Compound	Method	Result
Si₂CN₄(100) on Ca₃BiN(100), lattice match 2	r2SCAN+rVV10 with HSE06 band edges	VBO (Si₂CN₄ relative to Ca₃BiN) -3.66 eV; CBO (Si₂CN₄ relative to Ca₃BiN) 1.40 eV
TlI(010) on MoSe₂(0001)	r2SCAN+rVV10 with HSE06 band edges	VBO (TlI relative to MoSe₂) 0.0525 eV; CBO (TlI relative to MoSe₂) 0.901 eV